Ti₃AlN(111) on SrSn(010) / r2SCAN+rVV10 / ideal work of separation 1.48 J/m² / shortest interfacial contact distance 2.95 Å / ΔΦ (Ti₃AlN relative to SrSn) 2.50 eV
R-3m Sb(0001) on P-3m1 Ta2C(0001) / r2SCAN+rVV10 / ideal work of separation 2.06 J/m² / shortest interfacial contact distance 2.72 Å / ΔΦ (Sb relative to Ta₂C) -0.972 eV
CuAlS₂(101) on Zr₃GeO₈(103) / r2SCAN+rVV10 / ideal work of separation 1.27 J/m² / shortest interfacial contact distance 1.74 Å / interface dipole Δ 0.0631 eV
Ba₂ZrO₄(001) on Ge(100), lattice match 4 / r2SCAN+rVV10 / ideal work of separation 0.770 J/m² / shortest interfacial contact distance 1.80 Å / interface dipole Δ -2.47 eV